Calculated properties

DFT-PBEsol predicts that substitutional Ca on the Y site in C15 Co2Y (1-in-8 replacement) has a density of states within about 0.4 eV of the Fermi level of 1.239 states/eV per atom, a spin polarisation near the Fermi level of -48.24 %, a net spin moment of the cell of 14.54 μB and a largest spin moment on one atom of 1.104 μB.
AM05 gives ZnCu2GeTeSe3 (space group Cm) (remark: doubtful: it includes the strain energy of another functional's geometry) an energy of mixing from Cu2ZnGeTe4 and Cu2ZnGeSe4 in the I-42m structure of 9.118 meV/atom.
r²SCAN-L gives a neutral missing Pd atom (14-fold site) in ZnPd2Zr3 (space group P4mm) (24-atom host supercell) a density of states within about 0.4 eV of the Fermi level of 0.823 states/eV per atom.
DFT-PBEsol gives a neutral C vacancy (site 2 of 2) in HfNb2Ti3C6 (space group C2/m) (36-atom cell) a density of states within about 0.4 eV of the Fermi level of 0.263 states/eV per atom.
HISS gives FeYF6(001) (space group Fm-3m) (film 4.1 angstroms in thickness) an electron affinity of 3.92 eV.
MACE-MPA-0 (machine-learned potential) gives substitutional vanadium on the Ga site in GaMnGe (space group P4/nmm) (1-in-8 replacement) a substitution energy of 0.18 eV.
DFT-HSE06 predicts that CuSn3O4 (space group Amm2) has a calculated band gap of 0.00 eV.
r²SCAN+rVV10 predicts that GaIn2P2Sb(100) (space group I-4m2) (film 8.4 angstroms in thickness) has a calculated band gap of 0.74 eV.
DFT-r2SCAN gives Al2AsBi(110) (space group I-42d) (film 10.6 angstroms in thickness) a surface energy of 0.62 J/m2.
DFT-HSE06 gives a neutral missing Al atom (site 2 of 2) in Al6Ag6Ca (space group C2/m) (26-atom simulation cell, with respect to the elemental phases) (remark: doubtful: it includes the strain energy of another functional's geometry) a defect formation energy of 0.50 eV.
PBEsol+DMFT predicts that TiN has a largest lasting moment of a d shell in the paramagnet of 0.089 μB and a largest instantaneous moment of a d shell of 1.426 μB.
DFT-HSE06 predicts that a neutral missing P atom in PdLaGeP (space group P4/nmm) (32-atom host supercell) has a density of states within about 0.4 eV of the Fermi level of 0.393 states/eV per atom.